Computed values

With PBEsol, we obtain for rhombohedral Zr2SnN (R3m) a lowest optical phonon frequency at Γ (imaginary shown as negative) of 88.13 cm-1, a phonon resistivity ρ_ph perpendicular to c at T = 300 K of 12.67 μΩ cm, a c-axis ρ_e-ph at 300 K of 40.29 μΩ cm, a dimensionless electron–phonon coupling λ_el-ph of 0.397 and a mean free path of electrons at 300 K of 8.080 nm.
With HSE06, we obtain for orthorhombic Sc2HfN (Immm) (remark: without LO-TO splitting) a highest Γ-point phonon frequency of 510 cm-1.
With PET-OMAD-S (machine-learned potential), we obtain for cubic Mg4ZnCd3Al4 (P-43m) (remark: without LO-TO splitting) a highest Γ-point phonon frequency of 252 cm-1.
With PBEsol, we obtain for FrNa2AsS4 (I-42m) (+2.25% biaxial strain in the (100) plane) (remark: without LO-TO splitting) a highest Γ-point phonon frequency of 394 cm-1.
Calculations on cubic MgZrNi2 (Fm-3m) (+1.5% [001]/[110] shear strain) with vdW-DF2 yield a calculated band gap of 0.00 eV.
Calculations on orthorhombic La2GaSi2 (Immm) with PET-MAD-S 1.6 (machine-learned potential) yield a G_H of 28.68 GPa, a Young's modulus (Voigt–Reuss–Hill average) of 71.95 GPa, a ν_VRH of 0.254, a v_L (polycrystal) of 3.911 km s⁻¹, a transverse acoustic velocity v_T in polycrystalline form of 2.245 km s⁻¹ and a Debye temperature from elastic constants of 259.0 K.
Calculations on monoclinic AgIn2Ga3S4Se4 (P2) with r²SCAN yield a conduction-band effective mass of 0.19 mₑ.
Calculations on tetragonal Mg2TiAl (P4/mmm) (at the lattice parameters of Mg2TiSn) with HSE06 yield a mean density of states in a window of roughly ±0.2 eV centred on E_F of 0.449 states/eV per atom and a mean Fermi speed of 4.675 10⁵ m/s.
With LDA, we obtain for orthorhombic Sc4PSb3 (Cmmm) a cell volume per atom of 22.0 Å³ per atom.
With AFQMC, we obtain for GeN (Pnnm) an E_coh of 4.467 eV/atom.
Calculations on hexagonal TiZnGa (P-6m2) with r²SCAN yield a lowest optical phonon frequency at Γ (imaginary shown as negative) of 85.17 cm-1, a phonon resistivity ρ_ph perpendicular to c at T = 300 K of 62.27 μΩ cm, a c-axis ρ_e-ph at 300 K of 16.69 μΩ cm, a dimensionless electron–phonon coupling λ_el-ph of 0.261 and a mean free path of electrons at 300 K of 7.157 nm.
With GAM, we obtain for trigonal SnAs2O6F2 (P-3m1) a mean electronic dielectric constant ε_∞ of 2.751 and a zero-frequency electronic refractive index (directional average) of 1.659.
With PET-OMat-S (machine-learned potential), we obtain for rhombohedral Sn5S2Se2Te (R3m) (remark: without LO-TO splitting) a highest Γ-point phonon frequency of 207 cm-1.
Calculations on orthorhombic InPS3 (Cmc21) with rVV10 yield a cell volume per atom of 21.7 Å³ per atom.
With SCAN, we obtain for trigonal Nb3Ti2Mo4 (P-3m1) (at the lattice parameters of Nb3W2Mo4) (remark: doubtful) a mean density of states in a window of roughly ±0.2 eV centred on E_F of 1.040 states/eV per atom.
With HSE06, we obtain for hexagonal TaNi2 (P6/mmm) (at the lattice parameters of MoNi2) a magnetic moment per atom of 0.18 μB/atom.